Computed values

When phenol adsorbed on clean (111) facet of Cu (0.88 nm² cell) is calculated with r2SCAN+rVV10, the change in the cell's dipole moment on adsorption (positive if its positive end points outward) is 0.40 e Å, the change in work function on adsorption is -0.82 eV, the zero-point correction to the adsorption energy is -0.01 eV and the harmonic entropy of adsorption (250 °C, 1 bar) is -158 J/(mol K).
When tricarbonyl(cycloheptatriene)molybdenum adsorbed on amorphous SiO2 with a methylated surface, used as a model of SiOCH, having 2.8 Si-CH3 and 1.4 OH per square nanometer (1.45 nm² cell) is calculated with r2SCAN+rVV10 (remark: one patch of a glass that a learned potential made; the slab may have a lower form), the change in the cell's dipole moment on adsorption (positive if its positive end points outward) is -0.42 e Å, the zero-point correction to the adsorption energy is 0.04 eV and the harmonic entropy of adsorption (250 °C, 1 bar) is -203 J/(mol K).
We ran r2SCAN+rVV10 on butyltrihydroxysilane adsorbed on non-crystalline Al2O3 with 7.2 surface OH groups per square nanometer (1.11 nm² cell) (remark: one patch of a glass that a learned potential made; the slab has a lower form) and found that its change in the cell's dipole moment on adsorption (positive if its positive end points outward) is 0.10 e Å, its zero-point correction to the adsorption energy is 0.12 eV and its harmonic entropy of adsorption (250 °C, 1 bar) is -250 J/(mol K).
When HfI4 adsorbed on non-crystalline Ta2O5 with 4.7 surface OH groups per square nanometer (1.27 nm² cell) is calculated with r2SCAN+rVV10 (remark: includes a surface proton's move; one patch of a glass that a learned potential made; the slab has a lower form), the change in the cell's dipole moment on adsorption (positive if its positive end points outward) is -1.11 e Å, the zero-point correction to the adsorption energy is 0.03 eV and the harmonic entropy of adsorption (250 °C, 1 bar) is -196 J/(mol K).
We ran r2SCAN+rVV10 on aniline adsorbed on clean (10-10) facet of Ru (0.92 nm² cell) (remark: r2SCAN+rVV10's magnetism here may be an artefact) and found that its change in the cell's dipole moment on adsorption (positive if its positive end points outward) is 0.72 e Å, its change in work function on adsorption is -1.42 eV, its zero-point correction to the adsorption energy is -0.05 eV and its harmonic entropy of adsorption (250 °C, 1 bar) is -214 J/(mol K).
When methoxo(methyl)bis(methylcyclopentadienyl)hafnium adsorbed on amorphous Si3N4 with 4.3 NH2 and 4.3 NH per 100 Å² of surface (1.16 nm² cell) is calculated with r2SCAN+rVV10 (remark: one patch of a glass that a learned potential made; the slab has a lower form), the change in the cell's dipole moment on adsorption (positive if its positive end points outward) is 0.18 e Å, the zero-point correction to the adsorption energy is 0.05 eV and the harmonic entropy of adsorption (250 °C, 1 bar) is -227 J/(mol K).
We ran r2SCAN+rVV10 on aniline adsorbed on non-crystalline InGaZnO4 with 6.9 surface OH groups per square nanometer (1.16 nm² cell) (remark: one patch of a glass that a learned potential made; the slab has a lower form) and found that its change in the cell's dipole moment on adsorption (positive if its positive end points outward) is 0.34 e Å, its zero-point correction to the adsorption energy is 0.09 eV and its harmonic entropy of adsorption (250 °C, 1 bar) is -196 J/(mol K).
We ran r2SCAN+rVV10 on tetrakis(tert-butoxo)hafnium adsorbed on clean (110) facet of Mo (1.54 nm² cell) and found that its change in the cell's dipole moment on adsorption (positive if its positive end points outward) is 1.34 e Å, its change in work function on adsorption is -1.61 eV, its zero-point correction to the adsorption energy is -0.08 eV and its harmonic entropy of adsorption (250 °C, 1 bar) is -308 J/(mol K).
We ran r2SCAN+rVV10 on H2O adsorbed on a full inhibitor layer of benzaldehyde (bound by benzaldehyde → C7H5O* + ½ H2; 2.0 per nm²) on clean (110) facet of W (1.48 nm² cell) (remark: includes a rearrangement of the surface) and found that its change in the cell's dipole moment on adsorption (positive if its positive end points outward) is 0.13 e Å, its change in work function on adsorption is -0.16 eV, its zero-point correction to the adsorption energy is 0.10 eV and its harmonic entropy of adsorption (250 °C, 1 bar) is -150 J/(mol K).
When Mo(CO)6 adsorbed on TiN(111):F (one F in each N site of the next layer to grow) (0.93 nm² cell) is calculated with r2SCAN+rVV10, the change in the cell's dipole moment on adsorption (positive if its positive end points outward) is 0.00 e Å, the change in work function on adsorption is 0.00 eV, the zero-point correction to the adsorption energy is 0.01 eV and the harmonic entropy of adsorption (250 °C, 1 bar) is -168 J/(mol K).
We ran r2SCAN+rVV10 on acetylacetone (enol) adsorbed on native-oxide model for ruthenium consisting of a disordered RuO2 layer on Ru(0001) with 3.8 OH per square nanometre (1.57 nm² cell) (remark: one patch of a glass that a learned potential made) and found that its change in the cell's dipole moment on adsorption (positive if its positive end points outward) is 0.73 e Å, its change in work function on adsorption is -0.83 eV, its zero-point correction to the adsorption energy is 0.07 eV and its harmonic entropy of adsorption (250 °C, 1 bar) is -205 J/(mol K).
When trichloro(cyclopentadienyl)hafnium adsorbed on Si(100)-(2×1) with two H per dimer, one on each dimer atom (1.18 nm² cell) is calculated with r2SCAN+rVV10, the change in the cell's dipole moment on adsorption (positive if its positive end points outward) is 0.09 e Å, the zero-point correction to the adsorption energy is 0.01 eV and the harmonic entropy of adsorption (250 °C, 1 bar) is -184 J/(mol K).
When (1-ethyl-1,4-cyclohexadiene)(ethylbenzene)ruthenium adsorbed on NH2/NH3-terminated AlN(0001), with NH2 on 3/4 and NH3 on 1/4 of the topmost Al atoms (1.00 nm² cell) is calculated with r2SCAN+rVV10 (remark: crowded by its periodic images; the polar slab has an unscreened field), the change in the cell's dipole moment on adsorption (positive if its positive end points outward) is -0.02 e Å, the zero-point correction to the adsorption energy is 0.01 eV and the harmonic entropy of adsorption (250 °C, 1 bar) is -197 J/(mol K).
We ran r2SCAN+rVV10 on GeH4 adsorbed on Ge(100)-(2×1) with two H per dimer, one on each dimer atom (1.28 nm² cell) and found that its change in the cell's dipole moment on adsorption (positive if its positive end points outward) is 0.01 e Å, its zero-point correction to the adsorption energy is 0.03 eV and its harmonic entropy of adsorption (250 °C, 1 bar) is -111 J/(mol K).
When butanethiol adsorbed on model of the native oxide film on cobalt, wurtzite CoO(0001) with bridging OH at a surface density of 5.7 nm⁻² (1.40 nm² cell) is calculated with r2SCAN+rVV10 (remark: includes a rearrangement of the surface), the change in the cell's dipole moment on adsorption (positive if its positive end points outward) is 0.17 e Å, the zero-point correction to the adsorption energy is 0.01 eV and the harmonic entropy of adsorption (250 °C, 1 bar) is -179 J/(mol K).
When bis(tert-butylimido)bis(dimethylamido)molybdenum adsorbed on non-crystalline TiO2 with 4.1 surface OH groups per square nanometer (1.46 nm² cell) is calculated with r2SCAN+rVV10 (remark: one patch of a glass that a learned potential made), the change in the cell's dipole moment on adsorption (positive if its positive end points outward) is 0.97 e Å, the zero-point correction to the adsorption energy is 0.22 eV and the harmonic entropy of adsorption (250 °C, 1 bar) is -318 J/(mol K).